We ran HSE06 (relaxed in HSE06) on O_i in low-density a-InGaZnO4 (ρ = 5.53 g/cm³) (averaged across sites, E_F at the CBM, relative to half the O2 energy) (remark: a learned potential made the glass; not checked against measurements, and a related check on crystals missed) and found that its formation energy (charge 0) is 0.96 eV, its formation energy (charge -1) is 0.13 eV and its formation energy (charge -2) is -1.25 eV.
When wurtzite GaN with 16.7% Zn and 16.7% Si on the cation sublattice ((0001) film, biaxial strain ε = +2%, one quasi-random cation arrangement in a Ga32Zn8Si8N48 cell) is calculated with r²SCAN (remark: not checked against measurements), the static permittivity perpendicular to c (at fixed strain) is 10.89 and the static permittivity along c (at fixed strain) is 11.18.
When the gas-phase dissociation ZnH(NEtMe) → Zn(NEtMe) + H is calculated with r2SCAN-D4//ωB97X-D3(BJ) (remark: not checked against measurements), the bond dissociation energy at 0 K is 3.43 eV.
When the gas-phase reaction TeH(NHMe) → TeH + NHMe is calculated with a collision-limit estimate on ωB97M(2)//PBE0-D3(BJ) (remark: not checked against measurements; spin-orbit coupling is treated only roughly), the log10 of an upper bound on the high-pressure rate constant in s⁻¹ (200 °C) is -3.9, the log10 of an upper bound on the high-pressure rate constant in s⁻¹ (300 °C) is -0.2 and the log10 of an upper bound on the high-pressure rate constant in s⁻¹ (400 °C) is 2.4.
We ran r2SCAN ΔSCF on r2SCAN+rVV10 geometries on a C atom (in C5H2F6O2; bonded to H and 2 C) of reacted hexafluoroacetylacetone (enol) (turned into C6H5F6O2 (with CH3 from the slab, on Si)) on α-cristobalite SiO2(101) with 2.4 OSiMe3 and 2.4 OH per nm² (coverage 0.61 per nm²) (remark: not checked against measurements; one of several forms of this termination; other products may be lower) and found that its core-level C 1s binding-energy shift (relative to C bonded to H and 2 C in gaseous Hhfac) is -2.23 eV, its initial-state part of the C 1s shift (relative to C bonded to H and 2 C in gaseous Hhfac) is -1.35 eV and its final-state (screening) part of the C 1s shift (relative to C bonded to H and 2 C in gaseous Hhfac) is -0.88 eV.
We ran HSE on Cl on Bi's site in free-standing monolayer BiOCl and found that its most stable charge with Fermi level in mid gap is -2 e, its highest stable charge is 2 e and its lowest stable charge is -2 e.
When an isolated slab of 2 cation layers cleaved from bulk α-Ga2O3 (corundum, R-3c) along the (11-20) plane (hkl relative to a 5.0 Å × 5.0 Å × 13.4 Å cell, unpassivated) is calculated with PBEsol on r2SCAN+rVV10 geometries (remark: not checked against measurements; it may have no barrier to the lower form; only metastable), the surface energy (mean of both faces) is 1.47 J/m2, the energy relative to the bulk β (C2/m) phase is 910.7 meV per cation and the magnitude of the difference between its faces' vacuum levels is 0.00 eV.
When Ni on In's site in zinc-blende InP [F-43m] is calculated with r2SCAN+rVV10, the Bader charge of the Ni atom (defect charge 0) is 0.47 e and the Bader charge of the Ni atom (defect charge -1) is 0.47 e.
When the gas-phase reaction SnCl3(acac) → SnCl3 + acac (acac: acetylacetonato) is calculated with a collision-limit estimate on CCSD(T)//PBE0-D3(BJ) (remark: not checked against measurements), the log10 of an upper bound on the high-pressure rate constant in s⁻¹ (200 °C) is -13.3, the log10 of an upper bound on the high-pressure rate constant in s⁻¹ (300 °C) is -7.4 and the log10 of an upper bound on the high-pressure rate constant in s⁻¹ (400 °C) is -3.3.
We ran r2SCAN on HSE06 geometries on an oxygen divacancy (VO–VO) in hexagonal La2O3 [P-3m1] (spin-3/2 center with net charge -3 and nearly C_2h symmetry, on one oxygen site with 4 La neighbors at 2.39 Å on average and another with 4 at 2.39 Å on average) (remark: the ground state is unsure) and found that its net spin on all the La atoms is 2.05 electrons and its net spin on all the O atoms is 0.95 electrons.
When a substitutional Ce dopant (CeSi) in Si is calculated with HSE (remark: not checked against measurements), the highest stable charge is 1 e and the lowest stable charge is -1 e.
When the reaction CCHCHCHC* → CCHCCHC* + H* on Ru(0001) is calculated with r2SCAN+rVV10//rev-vdW-DF2 (remark: not checked against measurements), the reaction energy (each species adsorbed separately) is 0.56 eV.